First-principles data

1. bixbyite In2O3 (space group Ia-3), N on O's site next to Zn on In's site, charge -1, C1 symmetry: RPBE at r2SCAN's lattice mean separation of the defect's nitrogen atom from 3 neighbouring indium atoms 2.141 Å